According to HSE06 ΔSCF on r2SCAN geometries, an O atom (of a hydroxyl; neighbours Ga at 1.91 Å (which has 5 O), Ga at 1.99 Å (5 O); H at 0.989 Å; 0.99 Å from the defect) at interstitial H (charge -1; as a hydroxyl; nearest metals In at 2.4 Å, Ga at 2.4 Å, Ga at 2.5 Å, Ga at 2.8 Å and Ga at 3.1 Å) in amorphous In-Ga oxide (In:Ga = 1:1) (remark: a learned potential made the glass; it may ionize in a larger cell; metals trap two of the electrons, and in HSE06 such forms are almost never as stable as charge +1; without the cell's charged background, about 0.2 eV higher per unit of positive charge) has a XPS chemical shift ΔE_b of the O 1s level relative to its mean in the defect-free film of 1.12 eV.

According to harmonic transition-state theory on r2SCAN+rVV10//rev-vdW-DF2, the reaction NiI2* → NiI* + I* on Al-terminated Ni2Al3(10-11) (remark: the same calculation in rev-vdW-DF2 missed its lab check on barriers) has a decadic logarithm of the forward rate coefficient in s⁻¹ at 200 °C of 10.4, a decadic logarithm of the forward rate coefficient in s⁻¹ at 300 °C of 10.8, a decadic logarithm of the forward rate coefficient in s⁻¹ at 400 °C of 11.0 and a log10(k_rev/s⁻¹) at 300 °C, per site at unit coverages of 10.8.

At the LAK on r2SCAN geometries level, an O atom (bonded to 2 In, 1 Ga and 1 Zn at 1.94 to 2.21 Å) in amorphous phase of In-Ga-Zn-O with 3:1:1 cation stoichiometry (sample 5, generated by quenching, no defect introduced) (remark: such values missed their lab check; a learned potential made the glass; the sign means little, as η is near 1) shows a C_Q (e²qQ/h) of ¹⁷O of 1.70 MHz.

At the r²SCAN level, Si at the Σ13 (431)[-111] symmetric tilt grain boundary in fcc Cu (one solute atom per 0.98 nm²) (remark: only its sign was checked against measurements) shows a solute-induced change in the work of separation per solute atom in the Rice-Wang model, lowest-energy site on either fracture surface (negative = embrittling) of -0.12 eV and a W_sep(segregated) − W_sep(clean), solute at the lowest-energy site on either fracture surface of -0.02 J m⁻².

According to r²SCAN, a Zn atom (neighbours O at 1.97, 2.02, 2.03 and 2.10 Å; nearest metal Ga at 2.86 Å; 3.79 Å from the defect) at an O vacancy (charge +2; the missing O was bonded to 1 Ga and 3 Zn; nearest metals Ga at 2.1 Å, Zn at 2.4 Å, Zn at 2.4 Å, Zn at 2.6 Å and Zn at 3.3 Å) in amorphous Ga-Zn oxide (Ga:Zn = 1:2) (remark: not checked against measurements; a learned potential made the glass; includes a lasting rearrangement of the glass; without the cell's charged background, about 0.2 eV higher per unit of positive charge; with the core hole its sign may differ) has an initial-state ΔBE(Zn 1s) vs. the Zn mean in the defect-free film of 0.21 eV and an initial-state ΔBE(Zn 1s) vs. the same atom without the defect of -0.74 eV.

According to r2SCAN with HSE06 band edges, Sn at the Si position (SnSi) in Si₂CN₄ [Aea2] (Δμ_i = 0 for all elements, relative to the elemental phases) (remark: not converged with the cell's size; not checked against measurements) has a formation energy for E_F in the middle of the band gap of 4.09 eV and a defect charge state q (E_F at midgap) of 0.00 e.

At the r2SCAN on HSE06 geometries level, Al on Zr's site next to N on O's site in monoclinic ZrO2 [P21/c] (charge -1, spin 1/2, on the O site with 3 Zr at a mean 2.09 Å, about C1 symmetry, nucleus: N with 1 Al at 2.00 Å and 2 Zr at 2.20 to 2.22 Å, part of the defect and with the most spin) (remark: this charge is never the stable one; in a test radical the isotropic part was over 25% off the all-electron value) shows a ¹⁴N isotropic hyperfine coupling constant of 44.9 MHz and an axial part b of the ¹⁴N hyperfine interaction (A∥ = a_iso + 2b) of 37.4 MHz.

According to HSE06 ΔSCF, a Si atom (bonded to 4 N at 1.71 to 1.78 Å; 3.4 Å from the defect's centre; 3.2 Å into the amorphous Si3N4 from the interface at the N face (000-1) of Al0.25Ga0.75N) at an N vacancy (charge +3; 4.0 Å into the amorphous Si3N4 from the interface at the N face (000-1) of Al0.25Ga0.75N) in a stack of Si₃N₄ on polar Al₀.₂₅Ga₀.₇₅N surfaces (remark: atoms' shifts narrowly missed their lab check; one small model of the interface; the frozen core made Si's shifts 12% too large in test molecules) has a Si 2p core-level shift relative to the same atom in the defect-free structure of 1.75 eV.

At the PBEsol on r2SCAN geometries level, solute Na atoms in ZrSi₂ [Cmcm] (chemical-potential range limited by precipitation of the pure elements or by vacancies forming spontaneously, without other compounds as competing phases) (remark: the same calculation in r2SCAN missed its lab check) shows a Q (V_Si mechanism, equilibrium, Zr-rich, from the most stable site) of 1.21 eV and an equilibrium activation energy for diffusion by the Si vacancy mechanism, relative to its most stable site (Si-rich limit) of 3.18 eV.

According to binary-encounter-Bethe (BEB) theory on Hartree-Fock orbitals with an ωB97M-V threshold, gaseous Co(MeCp) (name: (methylcyclopentadienyl)cobalt) (remark: not checked against measurements) has a total EI cross section (8 eV) of 0.278 Å², a total EI cross section (10 eV) of 1.23 Å² and a total EI cross section (12 eV) of 2.11 Å².

At the HSE level, a Si vacancy near the interface of pseudomorphic Si₀.₅Ge₀.₅ on Si(001) (site with 4 bonded Si neighbours, 7.5 Å into Si from interface 1) (remark: one site in one model; this method missed its lab check) shows a thermodynamic transition level ε(-1/-2) relative to the Si valence band maximum of 0.88 eV and a (-1/-2) charge transition level below the CBM of Si of 0.25 eV.

At the r2SCAN+rVV10 on r2SCAN geometries level, an Mo atom inserted into amorphous GeO₂ (net charge 0, mean of per-cell minimum-energy sites) (remark: not checked against measurements; a learned potential made the glass) shows a dissolution energy relative to bulk Mo of 0.18 eV.

According to r²SCAN, an unsupported (001) film with a thickness of 0.71 nm, made of Os₂Al₃ [I4/mmm] (slab of 5 atomic layers cleaved to leave Al 1.26 Å above the underlying Os plane on each face) has a relaxed interlayer distance between layers 1 and 2 from the top of 1.180 Å, a relaxed interlayer distance between layers 2 and 3 from the top of 1.537 Å and a relaxed interlayer distance between layers 3 and 4 from the top of 1.537 Å.

At the r2SCAN+rVV10 level, the reaction NH2N(CH3)2(g) → NH2* + N(CH3)2* (dissociative adsorption; NH2 goes to the N atom and N(CH3)2 to the Ga atom) at two top atoms that face each other across a trough (bare Ga and bare N) on bare GaN(101̄0) surface (surface cell area 1.32 nm²) shows a zero-point correction to E_a from the adsorbed state of -0.17 eV, a ZPE contribution to the saddle-point energy relative to the separated reactants of -0.06 eV, a ΔZPE_ads before reaction of 0.11 eV and a difference in zero-point energy between the product and the separated reactants (product minus reactants) of 0.01 eV.

At the PBEsol ΔSCF on r2SCAN+rVV10 geometries level, an F atom (bonded to Mo, and to Hf of the surface) of intact adsorbed MoF6 on fluorinated monoclinic HfO2(-111), with 18.3 F per nm² (coverage 0.76 per nm²) (remark: not checked against measurements; the surface is metastable, as it has a lower form; a bond of the surface opens) shows a F 1s XPS chemical shift referenced to the F atom bonded to Mo in the free MoF₆ molecule of -0.07 eV.

According to GGA-PBEsol, La at the Σ7 [1̄11] symmetric tilt boundary with a (321) boundary plane in bcc Mo (0.93 nm² per solute atom) (remark: only its sign in r2SCAN was checked against measurements) has a Rice-Wang change in work of separation per solute atom, solute left in its as-cleaved position (negative if embrittling) of -1.82 eV.

At the PBEsol on HSE06 geometries level, Os at the Ti position (OsTi) in tetragonal SrTiO₃ (charge +2, spin 1, about C1 symmetry, nucleus: O with 1 Os at 1.93 Å, 1 Ti at 2.06 Å and 2 Sr at 2.74 to 2.77 Å, 1.93 Å from the atom with the most spin) (remark: some of the distortion may be the host's own) shows an isotropic hyperfine interaction with the oxygen-17 nucleus of -1.14 MHz, an anisotropic ¹⁷O hyperfine coupling constant b (A∥ = a + 2b) of 5.99 MHz, a ¹⁷O quadrupolar coupling constant C_Q of -3.98 MHz and a Voronoi spin population of the atom of 0.165 electrons.

At the r2SCAN+rVV10 level, polar orthorhombic (Pca21) ZrO2 with Ga on 12.5% of the cation sites and compensating vacancies on 3.12% of the O sites (clamped to the polar phase's (001) plane at +2% biaxial strain, in its own lowest orientation, one quasi-random Zr28Ga4O62 cell) (remark: the best-oriented polar phase is strongly distorted) shows a mean Ga charge state from Bader partitioning, positive for electron loss of 2.00 e, a mean Zr charge state from Bader partitioning, positive for electron loss of 2.68 e and a mean O charge state from Bader partitioning, positive for electron loss of -1.34 e.

According to binary-encounter-Bethe (BEB) theory on Hartree-Fock orbitals with an ωB97M-V threshold, gaseous TaClBr (name: bromochlorotantalum) (remark: not checked against measurements; a ground state's spin is unsure) has a total EI cross section (8 eV) of 0.000302 Å², a total EI cross section (10 eV) of 0.437 Å², a total EI cross section (12 eV) of 1.05 Å² and a total EI cross section (15 eV) of 3.03 Å².

According to optB88-vdW//rev-vdW-DF2, the reaction CH3CCCCH2* → CH3CC* + CH2C* on Al/Rh-terminated RhAl(110) precovered with 4.9 AlCl per nm² (1.01 nm² cell) (remark: the same calculation in rev-vdW-DF2 missed its lab check on clean surfaces' barriers) has an E_a of the reverse step, with the products adsorbed apart as the reference of 1.12 eV and a difference in gas-referenced transition-state energy between the covered and clean surfaces (covered − clean) of 0.74 eV.

According to transition-state theory on rev-vdW-DF2//r2SCAN+rVV10, the reaction SiCl4 → SiCl3* + Cl* (dissociative adsorption) on bare Co(0001) surface (surface cell area 0.84 nm²) (remark: r2SCAN+rVV10 missed its lab check on barriers) has a log10 k_ads→TS (k in s⁻¹) at 300 °C of 8.6 and a log10 k_ads→TS (k in s⁻¹) at 400 °C of 9.2.

At the GGA-PBEsol level, the band of the C-H stretch of CH2 bonded to C and N (the lower in wavenumber of 2 such; one mode per cell) at the reacting site after the step O-H* + SiMe3(NEt2) → O-SiMe2(NEt2)* + CH4 on SiO₂(101) (α-cristobalite, 4.9 single silanols/nm²) (1.6 nm² supercell) (remark: not checked against measurements; the product may have lower forms; rough, from few k-points) shows an IR intensity per cell summed over both in-plane directions of 9.9 km/mol.

According to r²SCAN, an O vacancy near the interface of amorphous Al2O3 on amorphous SiO2 (2.6 Å into the amorphous Al2O3 from interface 1) (remark: one site in one model; one charge is only metastable; the glass itself may hold the carrier; the same calculation in HSE06 missed its lab check) has a Fermi level above the amorphous Al₂O₃ VBM at which charge states 0 and -1 have equal formation energy of 5.05 eV and a Fermi level above the amorphous Al₂O₃ VBM at which charge states 0 and -2 have equal formation energy of 4.59 eV.

According to r2SCAN+rVV10, monolayer MoTe₂ with an adsorbed Mg_4 cluster (lowest-lying isomer found, unreacted with the support) (remark: this method missed its lab check; the program warned about an electronic state) has an energy cost of splitting off one atom as an isolated adatom of 0.49 eV.

At the r2SCAN with HSE06 band edges level, an interstitial H atom (Hᵢ) in ordered In₀.₅Al₀.₅P [P4̄m2] (remark: a lower state may be missing) shows a (+/-) level relative to the valence band maximum of 1.25 eV and a (+/-) level's depth below the conduction band minimum of 1.01 eV.

According to r²SCAN, interstitial C near the interface of SiO2 on the polar faces of 4H-SiC (model 3) (0.6 Å into the amorphous SiO2 from interface 2, the C face, (000-1), of 4H-SiC against SiO2, bonded to 1 C + 1 O at charge +2, bonded to 1 C + 1 H + 1 O + 1 Si at charge -2, Fermi level at the VBM of 4H-SiC, against graphite) (remark: one site in one model; includes a wider rearrangement of the stack; the defect moves or rebonds away from this site; not checked against measurements) has a defect formation energy in charge state -2 of 7.45 eV.

At the r²SCAN level, TiSi₂ (Strukturbericht C54), (113) twin boundary, Zn on Ti site (on the Ti site 0.5 Å from the boundary plane, 1 solute atom per 0.72 nm², a < b < c setting) (remark: not checked against measurements) shows an impurity segregation energy with respect to a substitutional lattice site in bulk TiSi₂ (negative if bound) of -0.71 eV.

At the ωB97X-D3(BJ) level, the encounter complex for gas-phase conversion of Al(C₂H₅)(CH₃)₂ and Zn(C₂H₅)₂ into Al(C₂H₅)₂(CH₃) and Zn(C₂H₅)(CH₃) by ligand exchange (calculated as a singlet) shows a S − ΣS(free reactants) at 298 K, 1 bar of -193.5 J/(mol K) and a Hirshfeld charge of the first reactant fragment of -0.17 e.

According to PBE0-D3(BJ)//ωB97X-D3(BJ), the reactant complex of the gas-phase ligand exchange Ru(CH3)Cp(CO)2 + AlCl3 → RuCpCl(CO)2 + Al(CH3)Cl2 (calculated as a singlet) (remark: not checked against measurements) has a relative enthalpy at 298 K (vs. separated reactants) of -67.3 kJ/mol.

According to r2SCAN+rVV10//rev-vdW-DF2, chlorine-assisted abstraction SiH₄* + Cl* → SiH₃* + HCl* on Ir(111) precovered with 7.8 Cl per nm² (1.03 nm² surface supercell) (remark: the same calculation in rev-vdW-DF2 missed its lab check on clean surfaces' barriers; a bond is so stretched that an adsorbate may be little more than its pieces; the layer rearranges into a higher form than its reference, and a lower one may exist; an adsorbed state may be short-lived; the search may have missed a lower arrangement of the layer; only an estimate, as no saddle converged; the top lies below the separated reactants or products) has an E_a of the reverse step, with the products adsorbed apart as the reference of 0.70 eV.

At the rev-vdW-DF2 on r2SCAN+rVV10 geometries level, one H2 molecule in amorphous GeSe (at one cell's bottleneck, centred 2.4 Å from the nearest atom of the undisturbed glass, closest contact H to Se 2.49 Å) (remark: not checked against measurements; a learned potential made the glass; the top is approximate, as no saddle converged) shows an E_a for permeation (highest transition state on the easiest route through the glass vs. the free gas) of 0.31 eV and an activation energy for diffusion, from the most stable site to the top of the easiest path through the glass of 0.45 eV.

At the GGA-PBEsol level, Sb_Ta at the 1/2⟨111⟩ edge dislocation in Ta [Im3̄m] (b = 1/2⟨111⟩, ξ ∥ ⟨112⟩, (110) glide plane, defect repeated periodically every 8.0 Å along the line) shows a Sb nearest-neighbour distance in bulk of 2.91 Å and a Löwdin atomic charge on Sb (bulk) of 0.06 e.